| compound | space group | theory | remark | harmonic average of the effective mass of holes over crystal directions [mₑ] |
|---|---|---|---|---|
| potassium rubidium gold bromide (KRb5Au2Br4) | #12 | DFT (PBEsol) | doubtful | 2.457 |